According to DFT-r2SCAN, an In atom (bonded to 5 O at 2.04 to 2.34 Å) in low-density amorphous InGaZnO$_{4}$ (5.53 g/cm³) (defect-free, quenched sample 2) (remark: such values missed their lab check, which had only other elements; a learned potential made the glass; the sign means little, as η is near 1) has a quadrupole coupling C_Q of ¹¹⁵In of -271 MHz and a field-gradient asymmetry η of 0.94.